DFT results

cubic PdZn7 (space group Fm-3m) | optB86b-vdW | computed bandgap energy: 0.00 eV
BaCdSe2O6 (space group R-3), on the lattice of BaSrSe2O6 | HSE | computed bandgap energy: 4.71 eV
W2SnS3Se3 (space group Cm) | evGW@r2SCAN | computed bandgap energy: 0.78 eV
KGeO2H (space group Cmcm) | B3PW91 | computed bandgap energy: 5.30 eV